Computed values

formula & system & functional & remark & result \\
\hline
AlN & $\mathrm{Fe_{Al}}$, in its lowest form at each charge & HSE06 & not checked against measurements & E(0/+) - E$_{VBM}$ 0.43 eV; pressure derivative of the (+1/0) level position above the valence-band maximum 9 meV/GPa; pressure coefficient of E$_C$ − ε(+1/0) 35 meV/GPa \\
holes self-trapped as a peroxide in the +2 charge state in amorphous gallium zinc oxide (Ga:Zn atomic ratio 1:2) & on atoms within a few Å of an O site at the top of the valence band, originally bonded to Zn at 1.89 Å, Zn at 1.94 Å, Zn at 1.96 Å, Zn at 1.97 Å, Fermi level at the conduction band minimum, against the perfect film & r2SCAN & a learned potential made the glass; not checked against measurements, and a related check on crystals missed; one site in one model; the holes would rather be in the valence band & defect formation energy E^f[X^q] for q = +2 4.31 eV \\
isolated neutral Zn–Bi atom pair & lowest electronic state found & scalar-relativistic r²SCAN & - & ε$_{HOMO}$(R = 1.4 Å) -5.53 eV; ε$_{HOMO}$(R = 1.5 Å) -5.33 eV; ε$_{HOMO}$(R = 1.6 Å) -5.15 eV; ε$_{HOMO}$(R = 1.8 Å) -4.87 eV; ε$_{HOMO}$(R = 2 Å) -4.62 eV; ε$_{HOMO}$(R = 2.2 Å) -4.42 eV \\
gas-phase dissociative ionization e⁻ + ScHEt2 → ScHEt⁺ + C2H5 + 2 e⁻ & - & r²SCAN-D4//ωB97X-D3(BJ) & not checked against measurements & 0 K thermochemical limit for the reaction 8.53 eV \\
gaseous TeCl2⁺ & doublet, cation of: tellurium dichloride & ωB97X-D3(BJ) & - & distance from the tellurium centre to a ligand chlorine atom 2.230 angstrom; ∠Cl–Te–Cl 100 ° \\
α-MoSi$_2$ & $\mathrm{B_{Si}}$ & PBEsol & not checked against measurements & change in defect formation energy at -1.5% volumetric strain under hydrostatic deformation -120 meV; change in defect formation energy at +1.5% volumetric strain under hydrostatic deformation 114 meV; formation energy relative to the unstrained crystal at -2% biaxial strain in the (001) plane -358 meV; formation energy relative to the unstrained crystal at +2% biaxial strain in the (001) plane 320 meV; formation energy relative to the unstrained crystal at -1% strain under [100] uniaxial stress -66 meV; formation energy relative to the unstrained crystal at +1% strain under [100] uniaxial stress 59 meV \\
surface-hydroxylated m-ZrO$_2$($\bar{1}$11) having 4.5 bridging hydroxyls (OH) per nm² and then taking up 1.5 HCl/nm² & 1.33 nm² cell & HSE06//r²SCAN+rVV10 & a rebuilt layer, which a real surface needn't reach & vacuum level offset between the modified and unmodified surfaces (modified minus unmodified), referenced to the bulk-like region of the slab 0.51 eV \\
reaction of adsorbed cyclo[C(CCH$_2$)CHCH(O)CHCH] with adsorbed O to adsorbed cyclo[C(CCH)CHCH(O)CHCH] and OH on Ru(10$\bar{1}$1) & - & optB88-vdW//rev-vdW-DF2 & the same calculation in rev-vdW-DF2 missed its lab check & ΔE‡ from the separately adsorbed reactants 1.39 eV \\
gaseous MoFCl2 & name: dichlorofluoromolybdenum & ωB97M-V//ωB97X-D3(BJ) & - & energy of the relaxed cation relative to the cation at the neutral geometry -0.32 eV; energy change of the anion on relaxation from the neutral geometry -0.68 eV \\
Mn single atom on suspended monolayer h-BN with a single V_B defect & where it lands, in a periodic sheet of 71 atoms & r²SCAN+rVV10 & - & highest occupied molecular orbital (HOMO) energy with respect to the vacuum on the atom's side of the sheet -4.24 eV; LUMO energy relative to the vacuum level on the atom's side -3.62 eV \\
Mo (110), bare & reaction Mo(NtBu)2(NMe2)2 → Mo(NtBu)(NMe2)2* + NtBu* (Mo(NtBu)2(NMe2)2 = bis(tert-butylimido)bis(dimethylamido)molybdenum) at a full inhibitor layer of (dimethylamino)trimethylsilane (bound by SiMe3(NMe2) → SiC5H14N* + ½ H2; 2.0 per nm²), 1.54 nm² cell, gas at 10 Pa & transition-state theory on optB88-vdW//r²SCAN+rVV10 & not checked against measurements; from a constrained structure, not a true saddle; its electronic state is in doubt; the final products' energy is unknown; the inhibitors move aside, over an unknown barrier; with estimated vibrations & log10 of the site-normalized net reaction rate in s⁻¹ at 150 °C, with competing channels neglected -43.2; log10 of the site-normalized net reaction rate in s⁻¹ at 250 °C, with competing channels neglected -36.2; log10 of the site-normalized net reaction rate in s⁻¹ at 350 °C, with competing channels neglected -31.4 \\
imidazole adsorbed on 4H-SiC(0001), with one OH on each top Si atom & coverage 1.02 per nm², intact & RPBE-D3//r²SCAN+rVV10 & not checked against measurements; an idealized termination & adsorption energy, negative when adsorption is favourable -0.40 eV \\
gas-phase reaction AlMe2 → AlMe + Me & - & a collision-limit estimate on CCSD(T)//PBE0-D3(BJ) & not checked against measurements & maximum possible log10 k∞ at 200 °C, k∞ in s⁻¹ -2.9; maximum possible log10 k∞ at 300 °C, k∞ in s⁻¹ 0.5; maximum possible log10 k∞ at 400 °C, k∞ in s⁻¹ 2.9 \\
fluorine-terminated bixbyite-type In$_2$O$_3$(111) with a F surface density of 3.4 nm⁻² & reaction In* + 3 F* + 3 Al(CH3)3(g) → In vacancy + In(CH3)3(g) + 3 AlF(CH3)2(g) at a top In atom (originally bonded to 3 O and 3 F), 1.78 nm² cell & HSE06-D3(BJ)//r²SCAN+rVV10 & r2SCAN+rVV10 missed its lab check on which materials etch & ΔE$_{overall}$ per atom removed 2.35 eV \\
a Si dangling bond (backed by three O) near the interface of SiO2 on Si0.75Ge0.25(001) strained to Si & 3.6 Å into the amorphous SiO2 from interface 2, total charge 0, reaction: Si-F + H2O → Si-OH + HF & HSE06 + transition-state theory with a kT/h prefactor & one path at one site in one model; the products have a lower arrangement; not checked against measurements & zero-point-corrected log10 of the reverse reaction rate in s⁻¹ at 125 °C 6.3; zero-point-corrected log10 of the reverse reaction rate in s⁻¹ at 400 °C 9.3 \\
gas-phase reaction SiMe2(NMe2)2 → SiHMe2(NMe2) + MeN=CH2 & - & transition-state theory on CCSD(T)//PBE0-D3(BJ) & not checked against measurements & log10 of the HPL rate constant k∞ in s⁻¹ at 200 °C -23.8; log10 of the HPL rate constant k∞ in s⁻¹ at 300 °C -17.3; log10 of the HPL rate constant k∞ in s⁻¹ at 400 °C -12.8 \\